Computed values

BaSnOTe in No. 62 by HSE06 => theoretical electronic band gap 1.53 eV
vanadium manganese arsenide (VMnAs2) in No. 26 by r2SCAN => shortest Mn–As bond length 2.51 Å, shortest V–As bond length 2.53 Å
Ni-Cu-Zn compound Ni4Cu3Zn2 in No. 12 by r2SCAN => orbital-resolved DOS at E_F for Ni 3d (eV⁻¹ per Ni atom) 0.72, orbital-resolved DOS at E_F for Cu 3d (eV⁻¹ per Cu atom) 0.11, orbital-resolved DOS at E_F for Zn 3d (eV⁻¹ per Zn atom) 0.011
C3H14F5N in No. 2 by r2SCAN + SOC => VB spin splitting 0.00 meV, VB spin-splitting coefficient α 0.00 eV Å, spin splitting Δ_CB 0.00 meV, conduction-band spin-splitting constant α 0.00 eV Å
silver plutonium sulfide (AgPu2S4) in No. 227 by r2SCAN+rVV10 => average Ag Bader charge 0.53 e, average Pu Bader charge 1.91 e, average S Bader charge -1.09 e
praseodymium indium chloride (PrIn2Cl5) in No. 62 by r2SCAN+rVV10 => energy offset between the first and second valence bands 0.21 eV
thallium calcium uranium selenide (Tl2CaUSe4) in No. 10 by r2SCAN+rVV10 => per-atom electron population of the occupied Se(4p) states 4.7, occupied Se 4p band centre relative to the VBM -2.54 eV
copper indium titanium selenide (Cu3InTiSe4) in No. 11 by r2SCAN => average atomic basin volume of copper from Bader analysis 13.7 Å^3, average atomic basin volume of indium from Bader analysis 33.3 Å^3, average atomic basin volume of titanium from Bader analysis 10.6 Å^3, average atomic basin volume of selenium from Bader analysis 30.5 Å^3
Sc-Ni-Pd-Sn compound Sc3NiPd2Sn3 in No. 189 by r2SCAN => elastic modulus c11 200 GPa, elastic modulus c12 78.3 GPa, elastic modulus c13 84.8 GPa, elastic modulus c33 146 GPa, elastic modulus c44 68.9 GPa
C21H13ClO in No. 2 by r2SCAN+rVV10 shifted to the HSE06 gap => n_∞ 1.97, electronic contribution to the dielectric constant 3.89, refractive index at a wavelength of 589 nm 2.15, static electronic birefringence 0.549, birefringence at a wavelength of 589 nm 0.828, threshold energy for direct absorption of 1 per micrometer 2.63 eV
Rb2SnIBr5 in No. 107 by r2SCAN+rVV10 => conduction-band density-of-states effective mass 0.31 m0, effective density of states in the conduction band at 300 K 4.4e+18 cm^-3, energy separation between the two lowest conduction bands 3.64 eV, hole effective mass 1.3 m0, m_dh* 3.2 m0, VB effective density of states at 300 K 1.4e+20 cm^-3
TbAl4 in Imma by r2SCAN => elastic modulus c44 53.7 GPa, elastic modulus c55 50.7 GPa, elastic modulus c66 69.6 GPa
Cs3Ag2CuF9 in C2/m by r2SCAN+U => volume 16.6 A^3/atom
Pd2Ge3 in Pnma by r2SCAN => ⟨ε_2^inter⟩ (800–2500 nm) 45
Cs2KLaBr6 in P21/c by r2SCAN+rVV10 => formation energy from the elements -2.15 eV atom⁻¹
barium strontium magnesium sulfide (BaSrMgS3) in No. 62 by r2SCAN+rVV10 => band gap pressure coefficient -36.8 meV/GPa, theoretical band-gap deformation potential dE_g/d ln V 1.85 eV, theoretical hydrostatic deformation potential of the lowest direct gap (dE/d ln V) 1.85 eV, inverse volume compressibility 50.2 GPa
strontium cadmium rhenium oxide (Sr2CdReO6) in No. 12 by r2SCAN => spacing between the uppermost valence band and the next one of like spin 2.42 eV
C10H10N2 in Fdd2 by r2SCAN+rVV10 => m_e* along b 2.7 m0, conduction-band effective mass along c 4.1 m0, electron effective mass along [100] 16 m0
strontium iridium tantalum oxide (Sr2IrTaO6) in No. 12 by HSE06 => theoretical electronic band gap 3.11 eV
LiUO2(PO4) in No. 2 by r2SCAN shifted to the HSE06 gap => threshold energy for direct absorption of 1 per micrometer 4.55 eV, theoretical energy difference ΔE (absorption onset minus band gap) 0.33 eV, threshold energy for direct absorption of 10 per micrometer 4.79 eV, absorption coefficient at 589 nm from direct transitions 0.00 per μm, limiting efficiency of a 0.5-micrometre-thick solar cell based on the direct absorption spectrum 0.0 %
hafnium iridium telluride (Hf6IrTe2) in No. 189 by r2SCAN => R at λ = 450 nm 51 %, R at λ = 550 nm 52 %, R at λ = 633 nm 57 %, R at λ = 650 nm 58 %
MgVNi2 in P4/mmm by r2SCAN (remark: With all its spins parallel, the crystal lies 6.4 meV per spin above this order in r2SCAN, which is far less than in the model. So its spins don't follow the model, and none of these values can be relied on) => mean V spin magnetic moment including the spin polarization it induces 0.63 μB
Cr6BC3 in Amm2 by r2SCAN => highest spin moment in any atom-centred sphere 1.18 μB
Ca2ZnFeSi4O12 in No. 5 by r2SCAN+U => bulk modulus B 117 GPa